First-principles data

DFT (PBEsol) predicts that TiAgGa (space group #194) (+0.5% (0001) biaxial strain) (remark: doubtful) has a ΔE vs. the undeformed cell of 0.537 meV per atom.

DFT (PBEsol) predicts that RhSn₂ (space group #140) (-1% (001) biaxial strain) (remark: doubtful) has a ΔE vs. the undeformed cell of 2.949 meV per atom.

r2SCAN meta-GGA predicts that Pt₃AuPd₂Cu₆ (space group #107) (+3% biaxial strain parallel to (100), zero out-of-plane strain) has a ΔE vs. the undeformed cell of 27.26 meV per atom and an average in-plane stress (tensile positive) of 10.09 GPa.

SevenNet-0 (machine-learned potential) predicts that Mo₆Co₇ mu phase (ε_[0001] = +2.4%, uniaxial) has a ΔE vs. the undeformed cell of 4.253 meV per atom and an applied uniaxial stress (σ > 0 for tension) of 4.319 GPa.